First-principles data

1. cubic yttrium oxide, germanium–nitrogen complex (Ge(Y)–N(O)), charge 0, C1 symmetry, local vibrational mode: the only one found about its light atoms, mainly a stretch of Ge-N: PBEsol at r2SCAN's lattice (remark: its lab check passed, but had no case like this; the defect has a further local mode, which wasn't calculated) harmonic wavenumber 679 cm-1
2. ordered Hf0.5Zr0.5O2 (Pc), vacancy–hydrogen complex (V(O)–H(i)), polar orthorhombic phase, Hf and Zr in alternate (001) planes, charge -3, at a 3-fold site of O, C1 symmetry, local vibrational mode: the 2nd highest of 3: HSE06 at r2SCAN's lattice harmonic wavenumber (96-site cell, one k-point) 1161 cm-1